Simulation summary

Calculations on BaInAlGe2 (space group P3m1) with PET-OMAD-S (machine-learned potential) yield a ΔH_f of -0.34 eV per atom.
With mBEEF, we obtain for BaCaPtAl (space group R3m, No. 160) a ΔH_f of -0.69 eV per atom.
With PET-OMAD-S (machine-learned potential), we obtain for BaS3 (space group Aea2, No. 41) a ΔH_f of -1.10 eV per atom.
Calculations on Ga4AlN3Sb2 (space group R3m, No. 160) with DFT-HSE06 yield a ΔH_f of -0.35 eV per atom.